Relaxed structures from a DFT study of interstitial Cu at the Ga core of the 30° Shockley partial in GaP (F-43m)

They can include metastable forms and reference structures, such as a clean host or a free molecule. Learned potentials proposed many of the starting structures, and made any amorphous part.

The defect in the perfect supercell (CuGa288P288, net moment 1 μB), relaxed in r2SCAN:
577
Lattice="20.0321 -18.8864 0 20.0321 18.8864 0 0 0 15.4207" pbc="T T T"
Ga 22.255 -6.295 -0.001
Ga 28.934 -6.297 0.002
P 22.25 -3.934 0
P 28.938 -3.936 0.004
P 35.621 -3.935 -0.002
Ga 24.474 -3.146 0.002
Ga 31.162 -3.145 0.002
Ga 26.706 0.01 0.002
P 13.359 2.355 -0.001
P 26.707 2.369 -0.001
Ga 11.133 6.289 -0.001
P 11.133 8.65 -0.001
P 13.36 11.802 -0.002
Ga 18.923 -15.739 1.925
P 18.922 -13.379 1.925
P 25.6 -13.379 1.925
Ga 14.47 -12.592 1.925
Ga 21.148 -12.592 1.925
P 14.469 -10.231 1.925
P 21.147 -10.231 1.925
P 27.825 -10.232 1.925
Ga 10.018 -9.443 1.925
Ga 16.695 -9.445 1.925
Ga 23.372 -9.444 1.925
P 10.018 -7.083 1.925
P 16.693 -7.084 1.925
P 23.371 -7.083 1.925
P 30.051 -7.084 1.925
Ga 12.244 -6.297 1.925
Ga 18.917 -6.296 1.925
Ga 25.595 -6.294 1.924
Ga 32.276 -6.296 1.925
P 5.571 -3.935 1.925
P 12.244 -3.937 1.925
P 18.913 -3.936 1.925
P 25.595 -3.934 1.924
P 32.278 -3.935 1.924
Ga 14.469 -3.151 1.925
Ga 7.796 -3.149 1.925
Ga 21.135 -3.147 1.925
Ga 27.819 -3.144 1.924
Ga 34.505 -3.147 1.924
P 1.117 -0.787 1.925
P 7.794 -0.788 1.925
P 14.471 -0.791 1.925
P 21.143 -0.786 1.925
P 27.822 -0.784 1.924
P 34.503 -0.786 1.924
Ga 3.343 -0.001 1.925
Ga 10.02 -0.002 1.925
Ga 16.695 -0.002 1.925
Ga 23.368 0.003 1.924
Ga 30.047 0.003 1.924
Ga 36.73 0 1.925
P 3.342 2.36 1.925
P 10.02 2.358 1.925
P 16.696 2.358 1.925
P 23.37 2.363 1.924
P 30.049 2.362 1.924
P 36.729 2.361 1.925
Ga 5.568 3.146 1.925
Ga 12.246 3.143 1.925
Ga 18.921 3.147 1.925
Ga 32.276 3.148 1.924
Ga 25.593 3.158 1.924
P 12.246 5.503 1.925
P 18.922 5.508 1.924
P 25.596 5.516 1.924
P 32.276 5.508 1.925
Ga 7.793 6.293 1.925
Ga 14.471 6.292 1.925
Ga 21.147 6.296 1.924
Ga 27.823 6.299 1.924
P 14.471 8.654 1.925
P 21.148 8.656 1.924
P 27.824 8.658 1.925
Ga 10.018 9.44 1.925
Ga 16.697 9.442 1.924
Ga 23.373 9.445 1.925
P 16.698 11.803 1.924
P 23.375 11.805 1.925
Ga 18.925 12.591 1.925
Ga 25.601 12.591 1.925
P 18.927 14.951 1.924
Ga 21.152 15.739 1.925
Ga 28.934 -6.296 3.847
P 22.25 -3.935 3.849
P 28.938 -3.935 3.842
P 35.621 -3.935 3.85
Ga 24.474 -3.146 3.847
Ga 31.163 -3.145 3.846
Ga 26.705 0.011 3.846
P 26.707 2.37 3.849
P 20.036 -16.526 3.852
Ga 22.262 -15.739 3.852
P 15.583 -13.379 3.852
P 22.261 -13.379 3.852
Ga 17.809 -12.592 3.852
Ga 24.487 -12.592 3.853
P 11.131 -10.23 3.852
P 17.808 -10.231 3.852
P 24.485 -10.231 3.852
Ga 13.357 -9.444 3.852
Ga 20.033 -9.444 3.852
Ga 26.711 -9.445 3.852
P 13.356 -7.084 3.853
P 20.031 -7.083 3.852
P 26.71 -7.083 3.852
Ga 8.906 -6.296 3.853
Ga 15.582 -6.297 3.853
Ga 22.255 -6.295 3.851
P 8.906 -3.936 3.853
P 15.58 -3.937 3.853
Ga 4.458 -3.148 3.851
Ga 11.132 -3.15 3.853
Ga 17.804 -3.149 3.853
P 4.456 -0.788 3.852
P 11.132 -0.79 3.853
P 17.807 -0.788 3.853
P 24.482 -0.785 3.85
P 31.163 -0.785 3.851
P 37.843 -0.787 3.852
Ga 0.005 0 3.852
Ga 6.682 -0.001 3.852
Ga 13.358 -0.005 3.852
Ga 20.032 0 3.852
Ga 33.39 0.001 3.851
P 6.681 2.359 3.853
P 13.359 2.355 3.851
P 20.033 2.361 3.852
P 33.389 2.361 3.852
Ga 8.907 3.145 3.852
Ga 15.583 3.145 3.852
Ga 22.258 3.149 3.852
Ga 35.616 3.147 3.852
Ga 28.935 3.152 3.85
P 8.906 5.506 3.852
P 15.584 5.505 3.851
P 22.259 5.51 3.852
P 28.936 5.511 3.851
Ga 11.133 6.29 3.851
Ga 17.809 6.294 3.852
Ga 24.484 6.3 3.853
Ga 31.163 6.296 3.852
P 11.133 8.65 3.85
P 17.81 8.655 3.852
P 24.485 8.659 3.853
Ga 13.358 9.44 3.852
Ga 20.036 9.443 3.852
Ga 26.711 9.444 3.853
P 13.36 11.802 3.851
P 20.038 11.804 3.851
P 26.712 11.804 3.853
Ga 15.586 12.591 3.852
Ga 22.263 12.592 3.852
P 22.266 14.952 3.851
Ga 17.814 15.739 3.851
Ga 27.792 -3.125 5.733
Ga 18.923 -15.739 5.78
P 18.922 -13.378 5.78
P 25.599 -13.38 5.78
Ga 14.47 -12.591 5.78
Ga 21.148 -12.592 5.78
P 14.47 -10.231 5.78
P 21.146 -10.231 5.78
P 27.825 -10.233 5.779
Ga 10.018 -9.444 5.78
Ga 16.696 -9.444 5.78
Ga 23.372 -9.445 5.779
P 10.018 -7.083 5.78
P 16.695 -7.084 5.78
P 23.368 -7.083 5.778
P 30.057 -7.091 5.767
Ga 12.244 -6.297 5.78
Ga 18.92 -6.296 5.78
Ga 25.59 -6.295 5.774
Ga 32.28 -6.298 5.777
P 5.569 -3.935 5.78
P 12.244 -3.937 5.78
P 18.918 -3.936 5.78
P 25.581 -3.935 5.773
P 32.287 -3.938 5.766
Ga 14.469 -3.15 5.781
Ga 7.794 -3.149 5.78
Ga 21.141 -3.147 5.778
Ga 34.513 -3.146 5.776
P 1.118 -0.787 5.779
P 7.794 -0.789 5.78
P 14.47 -0.79 5.78
P 21.145 -0.787 5.779
P 27.819 -0.771 5.773
P 34.504 -0.786 5.779
Ga 3.344 -0.001 5.78
Ga 10.019 -0.003 5.78
Ga 16.695 -0.001 5.78
Ga 23.369 0.002 5.778
Ga 30.047 0.008 5.773
Ga 36.732 0.001 5.779
P 3.342 2.36 5.78
P 10.019 2.357 5.78
P 16.695 2.359 5.78
P 23.371 2.362 5.779
P 30.049 2.366 5.778
P 36.729 2.361 5.779
Ga 5.568 3.146 5.78
Ga 12.246 3.14 5.778
Ga 18.92 3.147 5.78
Ga 32.276 3.149 5.779
Ga 25.595 3.153 5.778
P 12.248 5.5 5.777
P 18.921 5.508 5.78
P 25.597 5.512 5.779
P 32.276 5.509 5.779
Ga 7.793 6.291 5.78
Ga 14.472 6.29 5.779
Ga 21.147 6.296 5.78
Ga 27.823 6.297 5.779
P 14.473 8.651 5.777
P 21.147 8.656 5.78
P 27.824 8.657 5.78
Ga 10.02 9.433 5.777
Ga 16.698 9.441 5.779
Ga 23.373 9.445 5.78
P 16.701 11.803 5.777
P 23.374 11.805 5.78
Ga 18.927 12.591 5.778
Ga 25.6 12.591 5.78
P 18.93 14.951 5.776
Ga 21.155 15.739 5.777
P 20.036 -16.526 7.707
Ga 22.261 -15.74 7.707
P 15.584 -13.377 7.707
P 22.26 -13.379 7.707
Ga 17.81 -12.59 7.708
Ga 24.485 -12.595 7.708
P 11.131 -10.231 7.707
P 17.809 -10.23 7.708
P 24.483 -10.234 7.708
Ga 26.708 -9.453 7.706
Ga 13.357 -9.444 7.707
Ga 20.035 -9.444 7.707
P 13.357 -7.084 7.708
P 20.033 -7.083 7.707
P 26.696 -7.09 7.705
Ga 8.906 -6.296 7.708
Ga 15.582 -6.297 7.708
Ga 22.258 -6.295 7.707
Ga 28.917 -6.325 7.674
P 8.906 -3.936 7.708
P 15.582 -3.937 7.708
P 22.254 -3.935 7.706
P 28.922 -3.924 7.684
P 35.632 -3.936 7.697
Ga 4.456 -3.148 7.707
Ga 11.131 -3.15 7.708
Ga 17.806 -3.149 7.707
Ga 24.475 -3.145 7.703
Ga 31.183 -3.119 7.673
P 4.455 -0.788 7.708
P 11.132 -0.789 7.708
P 17.808 -0.788 7.708
P 24.483 -0.785 7.706
P 31.165 -0.769 7.704
P 37.844 -0.786 7.707
Ga 0.006 0.001 7.707
Ga 6.681 -0.002 7.708
Ga 13.357 -0.003 7.708
Ga 20.032 0 7.707
Ga 26.705 0.009 7.702
Ga 33.397 0.007 7.705
P 6.68 2.358 7.708
P 13.358 2.357 7.707
P 20.033 2.361 7.707
P 26.709 2.366 7.705
P 33.392 2.365 7.707
Ga 8.906 3.143 7.707
Ga 15.583 3.145 7.708
Ga 22.258 3.149 7.707
Ga 28.936 3.15 7.706
Ga 35.618 3.15 7.707
P 8.906 5.504 7.707
P 15.584 5.506 7.707
P 22.26 5.509 7.707
P 28.937 5.51 7.707
Ga 11.134 6.282 7.704
Ga 17.809 6.294 7.707
Ga 24.485 6.297 7.707
Ga 31.163 6.296 7.707
P 11.138 8.641 7.698
P 17.81 8.655 7.707
P 24.485 8.658 7.707
Ga 13.361 9.433 7.705
Ga 20.035 9.443 7.707
Ga 26.711 9.443 7.707
P 13.37 11.795 7.695
P 20.036 11.804 7.707
P 26.712 11.804 7.707
Ga 15.594 12.59 7.704
Ga 22.262 12.592 7.707
P 22.263 14.952 7.707
Ga 17.822 15.74 7.703
Ga 18.926 -15.735 9.635
P 18.924 -13.376 9.635
P 25.595 -13.385 9.636
Ga 14.471 -12.591 9.635
Ga 21.149 -12.591 9.635
P 14.47 -10.231 9.635
P 21.148 -10.23 9.635
P 27.815 -10.245 9.635
Ga 10.018 -9.444 9.635
Ga 16.696 -9.444 9.635
Ga 23.373 -9.444 9.636
P 10.018 -7.083 9.635
P 16.695 -7.084 9.635
P 23.37 -7.083 9.635
P 30.051 -7.115 9.636
Ga 12.244 -6.297 9.635
Ga 18.92 -6.296 9.635
Ga 25.593 -6.297 9.635
Ga 32.319 -6.325 9.635
Cu 30.056 -4.725 9.63
P 5.568 -3.935 9.635
P 12.244 -3.936 9.635
P 18.919 -3.935 9.635
P 25.578 -3.937 9.635
P 32.307 -3.924 9.635
Ga 7.793 -3.149 9.635
Ga 14.469 -3.15 9.636
Ga 21.143 -3.147 9.635
Ga 27.781 -3.117 9.634
Ga 34.564 -3.127 9.634
P 1.116 -0.788 9.635
P 7.793 -0.789 9.635
P 14.47 -0.79 9.635
P 21.145 -0.787 9.635
P 27.819 -0.767 9.634
P 34.512 -0.773 9.634
Ga 3.342 -0.003 9.635
Ga 10.019 -0.003 9.635
Ga 16.695 -0.002 9.635
Ga 23.37 0.002 9.635
Ga 30.05 0.006 9.635
Ga 36.738 0.007 9.635
P 3.34 2.357 9.635
P 10.019 2.358 9.635
P 16.696 2.359 9.635
P 23.371 2.362 9.635
P 30.05 2.364 9.635
P 36.733 2.367 9.635
Ga 5.565 3.141 9.636
Ga 12.245 3.143 9.635
Ga 18.921 3.147 9.635
Ga 32.278 3.149 9.635
Ga 25.596 3.151 9.634
P 12.245 5.503 9.635
P 18.921 5.508 9.635
P 25.598 5.511 9.635
P 32.276 5.509 9.635
Ga 7.789 6.283 9.635
Ga 14.471 6.291 9.635
Ga 21.147 6.296 9.635
Ga 27.824 6.296 9.635
P 14.472 8.653 9.635
P 21.147 8.656 9.635
P 27.824 8.657 9.635
Ga 10.02 9.378 9.636
Ga 16.698 9.441 9.635
Ga 23.373 9.444 9.635
P 16.699 11.803 9.634
P 23.374 11.805 9.635
Ga 18.926 12.591 9.635
Ga 25.6 12.591 9.635
P 18.926 14.952 9.635
Ga 21.151 15.738 9.635
P 20.036 -16.526 11.563
Ga 22.261 -15.74 11.563
P 15.584 -13.376 11.563
P 22.26 -13.38 11.563
Ga 17.81 -12.59 11.563
Ga 24.485 -12.595 11.564
P 11.131 -10.231 11.563
P 17.809 -10.23 11.563
P 24.483 -10.235 11.563
Ga 26.708 -9.453 11.564
Ga 13.357 -9.444 11.563
Ga 20.035 -9.443 11.563
P 13.357 -7.084 11.563
P 20.033 -7.083 11.563
P 26.695 -7.091 11.566
Ga 8.906 -6.296 11.563
Ga 15.582 -6.297 11.563
Ga 22.257 -6.295 11.564
Ga 28.917 -6.325 11.597
P 8.906 -3.936 11.563
P 15.582 -3.937 11.563
P 22.253 -3.935 11.565
P 28.925 -3.926 11.581
P 35.631 -3.936 11.571
Ga 4.456 -3.148 11.563
Ga 11.131 -3.15 11.563
Ga 17.806 -3.149 11.563
Ga 24.475 -3.145 11.567
Ga 31.184 -3.119 11.596
P 4.455 -0.788 11.563
P 11.132 -0.789 11.563
P 17.808 -0.788 11.563
P 24.483 -0.785 11.563
P 31.165 -0.769 11.565
P 37.844 -0.786 11.563
Ga 0.006 0.001 11.563
Ga 6.681 -0.002 11.563
Ga 13.357 -0.003 11.563
Ga 20.033 0 11.563
Ga 26.705 0.009 11.567
Ga 33.397 0.007 11.563
P 6.68 2.358 11.563
P 13.357 2.357 11.563
P 20.033 2.361 11.563
P 26.709 2.366 11.564
P 33.392 2.365 11.562
Ga 8.906 3.143 11.564
Ga 15.583 3.145 11.563
Ga 22.258 3.148 11.563
Ga 28.936 3.15 11.563
Ga 35.618 3.15 11.563
P 8.906 5.504 11.563
P 15.583 5.506 11.563
P 22.26 5.509 11.562
P 28.937 5.51 11.562
Ga 11.135 6.282 11.567
Ga 17.809 6.294 11.562
Ga 24.485 6.297 11.562
Ga 31.163 6.296 11.563
P 11.138 8.64 11.572
P 17.81 8.655 11.562
P 24.485 8.658 11.562
Ga 13.361 9.432 11.565
Ga 20.035 9.443 11.562
Ga 26.711 9.443 11.562
P 13.37 11.795 11.575
P 20.037 11.804 11.562
P 26.712 11.804 11.563
Ga 15.594 12.59 11.565
Ga 22.262 12.592 11.562
P 22.263 14.952 11.563
Ga 17.821 15.74 11.566
Ga 18.923 -15.739 13.491
P 18.922 -13.379 13.491
P 25.599 -13.38 13.491
Ga 14.47 -12.591 13.491
Ga 21.147 -12.592 13.491
P 14.47 -10.231 13.49
P 21.146 -10.231 13.491
P 27.825 -10.233 13.491
Ga 10.018 -9.444 13.49
Ga 16.695 -9.444 13.491
Ga 23.372 -9.445 13.491
P 10.018 -7.083 13.49
P 16.695 -7.084 13.49
P 23.367 -7.083 13.492
P 30.057 -7.092 13.504
Ga 12.244 -6.297 13.49
Ga 18.919 -6.296 13.491
Ga 25.59 -6.296 13.497
Ga 32.279 -6.298 13.493
P 5.569 -3.935 13.49
P 12.244 -3.937 13.49
P 18.918 -3.936 13.491
P 25.581 -3.935 13.496
P 32.287 -3.938 13.503
Ga 7.794 -3.149 13.491
Ga 14.468 -3.15 13.49
Ga 21.141 -3.147 13.492
Ga 27.793 -3.126 13.532
Ga 34.512 -3.146 13.493
P 1.118 -0.787 13.491
P 7.794 -0.789 13.491
P 14.47 -0.79 13.49
P 21.145 -0.786 13.491
P 27.819 -0.772 13.496
P 34.504 -0.786 13.491
Ga 3.344 -0.001 13.491
Ga 10.019 -0.003 13.491
Ga 16.695 -0.002 13.49
Ga 23.369 0.002 13.492
Ga 30.047 0.008 13.496
Ga 36.732 0.001 13.49
P 3.342 2.36 13.491
P 10.019 2.357 13.491
P 16.695 2.359 13.49
P 23.371 2.362 13.49
P 30.049 2.366 13.492
P 36.729 2.361 13.49
Ga 5.568 3.146 13.491
Ga 12.246 3.14 13.493
Ga 18.92 3.147 13.49
Ga 32.276 3.149 13.491
Ga 25.595 3.152 13.491
P 12.247 5.499 13.495
P 18.921 5.508 13.49
P 25.597 5.512 13.49
P 32.276 5.509 13.491
Ga 7.793 6.291 13.491
Ga 14.472 6.29 13.492
Ga 21.147 6.296 13.49
Ga 27.824 6.297 13.49
P 14.472 8.651 13.493
P 21.147 8.657 13.49
P 27.824 8.657 13.49
Ga 10.02 9.432 13.494
Ga 16.698 9.441 13.491
Ga 23.373 9.445 13.49
P 16.701 11.803 13.492
P 23.374 11.805 13.49
Ga 18.927 12.591 13.491
Ga 25.6 12.591 13.49
P 18.93 14.951 13.493
Ga 21.154 15.739 13.492
P 20.036 -16.526 15.418
Ga 22.262 -15.739 15.418
P 15.583 -13.379 15.418
P 22.261 -13.378 15.418
Ga 17.809 -12.592 15.418
Ga 24.487 -12.592 15.418
P 11.131 -10.23 15.418
P 17.808 -10.231 15.418
P 24.485 -10.231 15.418
Ga 13.357 -9.444 15.418
Ga 20.033 -9.444 15.418
Ga 26.711 -9.445 15.419
P 13.356 -7.084 15.418
P 20.031 -7.083 15.419
P 26.71 -7.083 15.418
Ga 8.906 -6.296 15.418
Ga 15.582 -6.297 15.418
P 8.907 -3.936 15.418
P 15.58 -3.937 15.418
Ga 4.458 -3.148 15.419
Ga 11.132 -3.15 15.418
Ga 17.804 -3.149 15.418
P 4.456 -0.788 15.418
P 11.132 -0.79 15.418
P 17.807 -0.788 15.418
P 24.483 -0.785 15.419
P 31.163 -0.785 15.418
P 37.843 -0.787 15.418
Ga 0.005 0 15.418
Ga 6.681 -0.002 15.419
Ga 13.358 -0.005 15.419
Ga 20.032 0 15.418
Ga 33.39 0.001 15.418
P 6.681 2.359 15.418
P 20.033 2.361 15.417
P 33.389 2.361 15.418
Ga 8.907 3.145 15.418
Ga 15.584 3.144 15.419
Ga 22.258 3.149 15.418
Ga 35.616 3.147 15.418
Ga 28.935 3.151 15.419
P 8.906 5.506 15.418
P 15.585 5.505 15.419
P 22.259 5.51 15.417
P 28.936 5.511 15.418
Ga 17.809 6.294 15.418
Ga 24.484 6.299 15.417
Ga 31.163 6.296 15.418
P 17.81 8.655 15.418
P 24.485 8.659 15.417
Ga 13.358 9.44 15.418
Ga 20.036 9.443 15.418
Ga 26.712 9.444 15.417
P 20.038 11.803 15.419
P 26.713 11.804 15.417
Ga 15.586 12.591 15.418
Ga 22.263 12.592 15.418
P 22.266 14.952 15.419
Ga 17.815 15.739 15.419
